compound; method; remark; work of separation [J/m²]
HfS₂(0001) with a LaZn(111) overlayer; r2SCAN+rVV10; this method failed a lab check: work of separation; 1.52